First-principles data

formula; space group; functional; direct optical absorption onset E_onset at 1 μm⁻¹ [eV]; calculated absorption edge offset above Eg [eV]; direct optical absorption onset E_onset at 10 μm⁻¹ [eV]; α at 589 nm (direct transitions only) [per μm]; ideal solar cell efficiency η (thickness L = 0.5 μm, direct absorption) [%]
KAuO; #139; r²SCAN shifted to the HSE06 gap; 3.44; 0.68; 3.92; 0.00; 1.2
PbGe(PO4)2; #12; r²SCAN shifted to the HSE06 gap; 6.59; 0.46; 6.71; 0.00; 0.0
C18H6F18N2; #2; r²SCAN+rVV10 shifted to the HSE06 gap; 4.17; 0.17; 4.17; 0.00; 0.0
CsLiThO3; #63; r²SCAN shifted to the HSE06 gap; 5.81; 0.50; 6.41; 0.00; 0.0